Calculated properties

When a Bi-for-As substitution (BiAs) in lithium strontium arsenide (Li₄SrAs₂) (R3̄m, No. 166) (on 1 of 14 sublattice sites) is calculated with BLYP+D3 (remark: doubtful: it includes the strain energy of another functional's geometry), the substitution energy is 1.2 eV.
When Bi substituting for Sb (site 1 of 2) in Ti11Sb5 (C2) (1 in 10) is calculated with r2SCAN meta-GGA, the substitution energy is 1.2 eV.
We ran HSE06 hybrid DFT on an I-for-S substitution (IS) (site 1 of 3) in wurtzite-stannite Cu₂ZnGeS₄ (on 1 of 16 sublattice sites) (remark: doubtful: it includes the strain energy of another functional's geometry) and found that its substitution energy is 1.9 eV.
When a Co-for-Pb substitution (CoPb) in pyrite-type PbO₂ (on 1 of 8 sublattice sites) is calculated with DFT (PBEsol) (remark: doubtful), the substitution energy is 1.4 eV.
When In substituting for Zn in BaZnSe2 (P42/m) (1 in 8) is calculated with HSE06 hybrid DFT, the substitution energy is 2.0 eV.
When Ru substituting for Ti (site 2 of 2) in gamma-Ti3O5 (C2/c) (1 in 12) is calculated with HSE06 hybrid DFT (remark: doubtful: the cell isn't fully relaxed), the substitution energy is 2.8 eV.
When a Ga-for-In substitution (GaIn) (site 3 of 6) in In₆AsSb₅ (P1, No. 1) (on 1 of 18 sublattice sites) is calculated with DFT-LDA (remark: doubtful: it includes the strain energy of another functional's geometry), the substitution energy is -0.1 eV.
We ran HSE06 hybrid DFT on a Lu-for-Ba substitution (LuBa) in BaSrCa₂Cu intermetallic (P2/m, No. 10) (on 1 of 6 sublattice sites) and found that its substitution energy is 1.1 eV.
We ran HSE06 hybrid DFT on Mn substituting for Fe (site 2 of 2) in angelellite (Fe4As2O11) (P-1) (1 in 8) (remark: not the ground state; doubtful: it includes the strain energy of another functional's geometry) and found that its substitution energy is -0.5 eV.
When Lu substituting for Zr in MgZrNb2O8 (P2) (1 in 4) is calculated with WC (remark: doubtful: it includes the strain energy of another functional's geometry), the substitution energy is 2.3 eV.
When a Zr-for-Hf substitution (ZrHf) in ordered HfTa₀.₅Nb₀.₅Ge (Immm, No. 71) (on 1 of 10 sublattice sites) is calculated with PET-MAD-S 1.6 (machine-learned potential), the substitution energy is -0.3 eV.
When Br substituting for O (next to 3 Ga) in InGaZnO4 (R3m) (1 in 28) is calculated with BLYP (remark: doubtful: it includes the strain energy of another functional's geometry), the substitution energy is 5.5 eV.
When an In-for-Zn substitution (InZn) in LaAu₂Zn₂ intermetallic (I4/mmm, No. 139) (on 1 of 10 sublattice sites) is calculated with DFT (PBEsol), the substitution energy is -0.1 eV.
When Ga substituting for Ti in B11 TiAu (P4/nmm) (1 in 16) is calculated with r²SCAN+SOC, the substitution energy is 0.7 eV.
When a S-for-Se substitution (SSe) (site 3 of 6) in hafnium selenide (Hf₂Se₃) (Cc, No. 9) (on 1 of 24 sublattice sites) is calculated with BEEF-vdW (remark: doubtful: it includes the strain energy of another functional's geometry), the substitution energy is -0.7 eV.
When an Au-for-Hg substitution (AuHg) in Ag₂HgSiS₄ (Pmn2₁, No. 31) (on 1 of 4 sublattice sites) is calculated with r²SCAN+rVV10+SOC (remark: doubtful: it includes the strain energy of another functional's geometry), the substitution energy is 1.2 eV.
When an Al-for-Ge substitution (AlGe) (site 1 of 2) in ordered Ge₀.₃₇₅Si₀.₆₂₅ (I4̄2m, No. 121) (on 1 of 24 sublattice sites) is calculated with r²SCAN+SOC (remark: doubtful: it includes the strain energy of another functional's geometry), the substitution energy is 0.7 eV.
When N substituting for C in Zr3AlC2 MAX phase (P63/mmc) (1 in 16) is calculated with r2SCAN meta-GGA, the substitution energy is -1.9 eV.
When a Bi-for-Ge substitution (BiGe) in strontium magnesium germanide (SrMg₆Ge₂) (P4/mmm, No. 123) (on 1 of 8 sublattice sites) is calculated with DFT (PBEsol), the substitution energy is 0.2 eV.
When S substituting for O (site 2 of 2) in LiC2HO2 (P-1) (1 in 16) is calculated with r2SCAN meta-GGA, the substitution energy is 3.1 eV.
When an Ag-for-Pd substitution (AgPd) (site 2 of 3) in PtPd₅ intermetallic (P6̄m2, No. 187) (on 1 of 45 sublattice sites) is calculated with PET-OMat-S (machine-learned potential), the substitution energy is 0.0 eV.
We ran r2SCAN meta-GGA on Hg substituting for Ag (5-fold site) in Ag2Mo2O7 (P-1) (1 in 8) and found that its substitution energy is 0.8 eV.
When a Re-for-Mo substitution (Re_Mo) (site 2 of 3) in NbVMo₆ intermetallic (P4/mmm, No. 123) (on 1 of 24 sublattice sites) is calculated with AM05 (remark: doubtful: it includes the strain energy of another functional's geometry), the substitution energy is -0.2 eV.
When a Zn-for-Ga substitution (ZnGa) (next to 1 In, 2 S and 1 Se) in a sheet of In₃Ga₃SSe₅ (on 1 of 9 sublattice sites) is calculated with r2SCAN meta-GGA, the substitution energy is 0.7 eV.